{"formula": "reaction MoH* + H* → Mo* + H2* on Si-terminated hexagonal MoSi2(10-11)", "xc": "harmonic transition-state theory on rev-vdW-DF2", "remark": "this method missed its lab check on barriers; probably too high; only an estimate, as no saddle converged", "log10(kf/s⁻¹) at 200 °C, per site at unit coverages": 7.6, "log10(kf/s⁻¹) at 300 °C, per site at unit coverages": 9.2, "log10(kf/s⁻¹) at 400 °C, per site at unit coverages": 10.3, "log10 of the reverse rate coefficient in s⁻¹ per surface site at 300 °C, for unit coverages of the reacting species": 10.9}
{"formula": "CH2C(C)CH2O(ads) → CH2C(C)CHO(ads) + H(ads) on the Ru(10-15) surface", "xc": "harmonic transition-state theory on RPBE//rev-vdW-DF2", "log10(k1/s⁻¹), forward step, T = 200 °C": 4.3, "log10(k1/s⁻¹), forward step, T = 300 °C": 5.8, "log10(k1/s⁻¹), forward step, T = 400 °C": 6.8, "log10 of the reverse rate coefficient in s⁻¹ per surface site at 300 °C, for unit coverages of the reacting species": 2.5}
{"formula": "the reaction MoO(C6H6)* → Mo(C6H6)* + O* on Mo(110) precovered with 10.7 O per nm²", "case": "1.12 nm² cell", "xc": "harmonic transition-state theory on rev-vdW-DF2", "remark": "this method missed its lab check on clean surfaces' barriers; the layer rearranges into a higher form than its reference, and a lower one may exist; the layer has a lower arrangement that the search missed; the barrier may be far too high, as the path may not begin at the reactant's lowest pose; only an estimate, as no saddle converged; may be too fast, as any rise to the separated fragments isn't counted", "log10(k1/s⁻¹), forward step, T = 200 °C": -4.6, "log10(k1/s⁻¹), forward step, T = 300 °C": -1.6, "log10(k1/s⁻¹), forward step, T = 400 °C": 0.5}
{"formula": "dissociation of adsorbed cyclo[CH(O)CHCHCHCHCH] into cyclo[CCHCH(O)CHCHCH]* and H* on Ir(211)", "xc": "harmonic transition-state theory on RPBE//rev-vdW-DF2", "log10(k1/s⁻¹), forward step, T = 200 °C": 4.7, "log10(k1/s⁻¹), forward step, T = 300 °C": 6.1, "log10(k1/s⁻¹), forward step, T = 400 °C": 7.2, "log10 of the reverse rate coefficient in s⁻¹ per surface site at 300 °C, for unit coverages of the reacting species": 8.2}